{"compound": "Sn7Ni2Ba3", "space_group": "Cmmm", "method": "r2SCAN", "Ba 5p electron count per atom (filled states)": 6.0, "centre of gravity of the occupied Ba 5p states with respect to the Fermi energy [eV]": -13.39, "Ni 3d electron count per atom (filled states)": 8.9, "centre of gravity of the occupied Ni 3d states with respect to the Fermi energy [eV]": -1.68, "Sn 5s electron count per atom (filled states)": 1.6, "centre of gravity of the occupied Sn 5s states with respect to the Fermi energy [eV]": -7.01}
{"compound": "KFeTi2O6", "space_group": "C2/c", "method": "r²SCAN+U", "separation of the two highest valence bands in the VBM spin channel [eV]": 0.00}
{"compound": "Li2Fe3(P2O7)2", "space_group": "P21/c", "method": "r²SCAN+U", "calculated band gap [eV]": 3.3}
{"compound": "Hg3Cs2Ge2S8", "space_group": "P-1", "method": "HSE06", "calculated band gap [eV]": 3.0}
{"compound": "Sn3RaS4", "space_group": "Pm", "method": "r²SCAN+rVV10 shifted to the HSE06 gap", "calculated absorption threshold measured from the band-gap energy [eV]": 0.01, "direct optical absorption onset E_onset at 10 μm⁻¹ [eV]": 2.20, "direct optical absorption coefficient α at λ = 589 nm [per μm]": 7.4, "maximum theoretical PV efficiency for a 0.5-micrometer-thick absorber (direct absorption only) [%]": 31.9}
{"compound": "ScB3F12", "space_group": "P63/m", "method": "r2SCAN", "EFG tensor eigenvalue Vzz for Sc [×10²¹ V/m²]": -3.14, "EFG asymmetry parameter η at the Sc site": 0.00, "absolute value of eQV_zz/h at the scandium nucleus [MHz]": 16.7, "highest-frequency Sc NQR line [MHz]": 3.58, "EFG tensor eigenvalue Vzz for B [×10²¹ V/m²]": -1.14, "EFG asymmetry parameter η at the B site": 0.43}
{"compound": "TaZr4Sc3N8", "space_group": "R-3m", "method": "r2SCAN", "CIE L*": 94, "a* (CIELAB colour)": -14, "b* (CIELAB color)": 53, "CIELAB chroma C*": 55}
{"compound": "NiTiWO6", "space_group": "P-31c", "method": "HSE06", "largest magnitude of the magnetisation integrated over one Ni-centred atomic sphere [Bohr magnetons]": 1.75}
{"compound": "CaBi3Se6", "space_group": "P21/m", "method": "r²SCAN+rVV10", "PDOS(EF) of calcium 3d orbitals per eV per atom of Ca": 0.072, "PDOS(EF) of bismuth 6s orbitals per eV per atom of Bi": 0.13, "PDOS(EF) of bismuth 6p orbitals per eV per atom of Bi": 0.045, "PDOS(EF) of selenium 4p orbitals per eV per atom of Se": 0.52}
{"compound": "MgF2", "space_group": "Imma", "method": "r2SCAN", "Pugh's ductility index (B/G)": 4.62, "longitudinal sound velocity [km s⁻¹]": 6.02, "transverse elastic wave velocity vt [km s⁻¹]": 2.47, "mean acoustic wave velocity [km s⁻¹]": 2.79, "characteristic Debye temperature Θ [K]": 317, "κL,min [W/m·K]": 0.89, "lab value": "MgF2 (rutile, P42/mnm): longitudinal speed of sound = 7.41 km/s (polycrystal, 298 K, ultrasonic pulse), transverse speed of sound = 4.164 km/s (polycrystal, 298 K, ultrasonic pulse); MgF2 (tetragonal, P42/mnm): Debye temperature = 535 K (single crystal)"}
{"compound": "Ta3O7F", "space_group": "Cmmm", "method": "r2SCAN", "splitting of the top two valence bands [eV]": 0.18}
{"compound": "Li2CsBS3", "space_group": "Pnma", "method": "r2SCAN", "bulk modulus B0 [GPa]": 24}